DFT results

formula  case  theory  remark  energy of the initial state relative to the neutral dangling bond alone and H2O in the gas [eV]
Si dangling bond back-bonded to three Si atoms near the SiO$_2$/Si(001) interface (model 3)  0.8 Å into the Si from interface 2, total charge 0, reaction: Si• + H2O → Si-OH + H  HISS  one path at one site in one model; the bonds that change differ from those named; the released atom ends up bonded, not free; the reactants have a lower arrangement; not checked against measurements  0.14